First-principles data

Mo-site Y in free-standing 2H-MoTe₂ single layer by hybrid DFT (HSE06) (remark: the spin is unsure; such sites, shapes and spins missed their lab check) => net spin moment (charge 0) 3 μB
missing O atom near the interface of amorphous Al₂O₃ with amorphous InGaZnO₄, layer: amorphous Al₂O₃, distance from interface 2: 4.2 Å, bonded atoms: 3 Al by hybrid DFT (HSE06) (remark: one site in one model) => net spin moment (charge state +2) 0.00 μB, shortest distance across the vacancy, Al-Al (charge state +2) 3.21 Å
carbon substituted for silicon near the interface of SiO₂ with the (11̄00) face of 4H-SiC, 1.1 Å into the 4H-SiC from interface 1, at a site bonded to 3 C + 1 O by hybrid DFT (HSE06) (remark: one site in one model; its rebonding leaves an atom further out short of a bond) => net spin moment (charge state +2) 0.00 μB, length of the C atom's shortest bond, to C (charge state +2) 1.481 Å, intrinsic atomic orbital (IAO) charge of the C atom (charge state +2) 0.18 e
W_Ga with an additional H near the a-SiO₂/a-InGaZnO₄ interface, model 2, within non-crystalline InGaZnO₄, 2.5 Å from interface no. 1 by hybrid DFT (HSE06) (remark: one site in one model; the passivant doesn't stay bonded at the defect; its depth differs with its charge) => net spin moment (charge state +4) 0.00 μB
Si_In with added H near the a-Al₂O₃/a-In₃GaZn₂O₈ interface, within non-crystalline In₃GaZn₂O₈, 2.3 Å from interface no. 1 by hybrid DFT (HSE06) (remark: one site in one model) => net spin moment (charge state +2) 0.00 μB
Mo-site Cr in free-standing 2H-MoS₂ single layer by hybrid DFT (HSE06) (remark: may be a broken-symmetry spin state; such sites, shapes and spins missed their lab check) => net spin moment (charge +1) 1 μB, net spin moment (charge 0) 0.0 μB, net spin moment (charge -1) 1 μB
S-decorated O vacancy near the interface of amorphous HfO₂ on amorphous In₂O₃, within non-crystalline In₂O₃, 0.6 Å from interface no. 1 by hybrid DFT (HSE06) (remark: one site in one model) => net spin moment (charge state +2) 0.00 μB, length of the S atom's shortest bond, to O (charge state +2) 1.633 Å, intrinsic atomic orbital (IAO) charge of the S atom (charge state +2) 0.33 e
N dangling bond (backed by two Si) with Se in place of the N near the interface of SiO2 on Si3N4, within non-crystalline Si₃N₄, 6.0 Å from interface no. 2 by hybrid DFT (HSE06) (remark: one site in one model) => net spin moment (charge state +1) 1 μB, length of the Se atom's shortest bond, to Si (charge state +1) 2.266 Å, intrinsic atomic orbital (IAO) charge of the Se atom (charge state +1) 0.00 e, largest Hirshfeld spin of one atom, on Se (charge state +1) 0.42 μB
an O vacancy with 2 N in place of 2 O beside it near the interface of amorphous HfO2 on amorphous InGaZn4O7, 0.6 Å into the amorphous InGaZn4O7 from interface 1 by hybrid DFT (HSE06) (remark: one site in one model) => net spin moment (charge state +1) 1 μB, largest Hirshfeld spin of one atom, on N (charge state +1) 0.78 μB
N vacancy in the interfacial region of pseudomorphic Al₀.₂₅Ga₀.₇₅N on GaN(0001), 4.1 Å into the Al0.25Ga0.75N from interface 2, the N face, (000-1), of GaN against Al0.25Ga0.75N, at a site bonded to 1 Al + 3 Ga by hybrid DFT (HSE06) (remark: one site in one model) => net spin moment (charge state +1) 0.00 μB, shortest distance across the vacancy, Ga-Ga (charge state +1) 3.17 Å
one O2 molecule on free-standing monolayer 1H-WSe2 with two Se vacancies, one in each face and as close as they can be, in the physisorbed state by HSE06-D3(BJ) on r2SCAN+rVV10 geometries (remark: the molecule can also react with the sheet) => net spin moment 2 μB, computed gap between the filled and empty levels at Γ (in a periodic sheet of 79 atoms) 1.67 eV
Se-site B in free-standing 2H-MoSe₂ single layer by hybrid DFT (HSE06) (remark: such sites, shapes and spins missed their lab check) => net spin moment (charge -1) 0.0 μB, distance from the B atom to its nearest neighbour, Mo (charge -1) 2.11 Å, Bader charge of the B atom (charge -1) -0.32 e
N-decorated O vacancy near the interface of amorphous Al₂O₃ on amorphous InGa₃Zn₂O₈, within non-crystalline Al₂O₃, 1.2 Å from interface no. 1 by hybrid DFT (HSE06) (remark: one site in one model) => net spin moment (charge state +1) 0.00 μB, length of the N atom's shortest bond, to O (charge state +1) 1.492 Å, intrinsic atomic orbital (IAO) charge of the N atom (charge state +1) -0.69 e
Al_Zn with added H near the a-Al₂O₃/a-InGaZn₄O₇ interface, within non-crystalline InGaZn₄O₇, 2.3 Å from interface no. 1 by hybrid DFT (HSE06) (remark: one site in one model) => net spin moment (charge state +2) 0.00 μB
interstitial H atom close to the interface between SiO₂ and Si(001) (model no. 2), 7.3 Å into the Si from interface 1, bonded to 2 Si at charge +1, bonded to 1 Si at charge -1 by hybrid DFT (HSE06) (remark: one site in one model) => net spin moment (charge state +1) 0.00 μB, length of the H atom's shortest bond, to Si (charge state +1) 1.594 Å, intrinsic atomic orbital (IAO) charge of the H atom (charge state +1) -0.13 e
H interstitial near the Si₃N₄–Si(001) interface, 1.6 Å into the Si from interface 2, bonded to 2 Si at charge +1, bonded to 1 Si at charge -1 by hybrid DFT (HSE06) (remark: one site in one model) => net spin moment (charge state +1) 0.00 μB, length of the H atom's shortest bond, to Si (charge state +1) 1.562 Å, intrinsic atomic orbital (IAO) charge of the H atom (charge state +1) -0.12 e
O vacancy decorated with 2 H atoms near the amorphous HfO₂/amorphous InGa₃Zn₂O₈ interface, within non-crystalline InGa₃Zn₂O₈, 2.5 Å from interface no. 1 by hybrid DFT (HSE06) (remark: one site in one model) => net spin moment (charge state +1) 1 μB, largest Hirshfeld spin of one atom, on In (charge state +1) 0.41 μB
a Ge dangling bond (backed by three O) near the interface of GeO2 on Ge(001), 3.6 Å into the amorphous GeO2 from interface 2 by hybrid DFT (HSE06) (remark: one site in one model) => net spin moment (charge state -1) 0.00 μB, length of the Ge atom's shortest bond, to O (charge state -1) 1.858 Å, intrinsic atomic orbital (IAO) charge of the Ge atom (charge state -1) 0.80 e